r2SCAN+D3(BJ)-ATM run on trigonal SrSnF₆ (P312, trigonal) finished: formation energy = -3.33 eV per atom